Task: estimate the transition-state theory on optB88-vdW//r²SCAN+rVV10 result for the reaction C8H17S* + H* → OctSH at a full inhibitor layer of 1-octanethiol (bound by OctSH + OH* → C8H17S* + H2O; 4.2 per nm²) on amorphous HfO2 with 6.7 OH/nm² (1.19 nm² cell) (remark: r2SCAN+rVV10 missed its lab check on layers' densities and losses; one patch of a glass that a learned potential made; the loss may only thin the layer).
Answer: log10 of the net rate per site in s⁻¹ at 150 °C, ignoring competing reactions -1.4, log10 of the net rate per site in s⁻¹ at 250 °C, ignoring competing reactions 2.7, log10 of the net rate per site in s⁻¹ at 350 °C, ignoring competing reactions 5.5 and log10 of the net rate per site in s⁻¹ at 450 °C, ignoring competing reactions 7.5

Q: What does optB88-vdW//r²SCAN+rVV10 give for the reaction Mo(cht)(CO)3 → Mo(cht)(CO)2* + CO* (Mo(cht)(CO)3 = tricarbonyl(cycloheptatriene)molybdenum) at a full inhibitor layer of pyridine (bound by pyridine → C5H4N* + ½ H2; 4.5 per nm²) on bare TiN(100) surface (1.78 nm² cell) (remark: not checked against measurements; from a constrained structure, not a true saddle)?
A: The transition-state energy referenced to the reactants at infinite separation is 6.05 eV and the TS energy on the inhibited surface relative to that on the uninhibited surface, each at its best site is 6.90 eV.

Q: What does optB88-vdW//r²SCAN+rVV10 give for the reaction O-H* + Mo(MeCp)(CO)2(NO) → O-Mo(CO)2(NO)* + MeCpH (Mo(MeCp)(CO)2(NO) = dicarbonyl(methylcyclopentadienyl)(nitrosyl)molybdenum) at a full inhibitor layer of (dimethylamino)trimethylsilane (bound by SiMe3(NMe2) + H* → SiC3H9* + C2H7N; 2.8 per nm²), less one molecule per cell, on amorphous SiO2 with 4.1 OH per nm² (1.45 nm² cell) (remark: not checked against measurements; one patch of a glass that a learned potential made; the slab has a lower form)?
A: The overall reaction energy, separated reactants to separated products is 0.75 eV.